Calculated properties

## NaSr₄Sb₃O₁₂ [No. 14]
r2SCAN results
convex hull distance ΔE_hull: 15 meV/atom
cohesive energy (E_coh): 4.87 eV atom⁻¹
volumetric mass density: 5.78 g/cm³
formation energy with SOC: -2.364 eV atom⁻¹
observed: NaSr4Sb3O12 (cubic): density = 5.52 g/cm³

## Ti₇Bi₂ [No. 189]
r2SCAN results
unscreened plasma frequency: 1.54 eV
RMS Fermi velocity: 1.47 ×10⁵ m/s
λ × ρ0: 33.0 ×10⁻¹⁶ Ω m²
ωp,min: 1.42 eV
Drude plasma energy (maximum over directions): 1.75 eV
ρ × λ (best axis): 27.0 ×10⁻¹⁶ Ω m²

## CaY2Si2 [P4/mbm]
r2SCAN results
Im ε_inter at ħω = 3 eV: 14
Im ε_inter at ħω = 5 eV: 8.2

## Rb₄Ta₂S₁₁ [No. 29]
r2SCAN+rVV10 results
S–S nearest-neighbor distance: 2.07 angstrom
minimum Ta–S interatomic distance: 2.24 angstrom
minimum Rb–S interatomic distance: 3.19 angstrom

## FeGeOS [No. 19]
r2SCAN results
mean atomic volume: 17.9 Å³ per atom

## C4H14F6N2O6P2U2 [P21/c]
r2SCAN+rVV10 results
average Bader charge of F: -0.76 e

## AgSn5 [Cmmm]
r2SCAN results
unscreened plasma frequency: 7.84 eV
RMS Fermi velocity: 11.4 ×10⁵ m/s
λ × ρ0: 9.59 ×10⁻¹⁶ Ω m²
ωp,min: 6.75 eV
Drude plasma energy (maximum over directions): 9.20 eV
ρ × λ (best axis): 7.23 ×10⁻¹⁶ Ω m²

## La₃Ir₃Ga₂ [No. 63]
r2SCAN results
Im ε_inter at ħω = 0.5 eV: 89
Im ε_inter at ħω = 0.75 eV: 57
Im ε_inter at ħω = 1 eV: 47
Im ε_inter at ħω = 1.25 eV: 30
Im ε_inter at ħω = 1.5 eV: 21
Im ε_inter at ħω = 2 eV: 19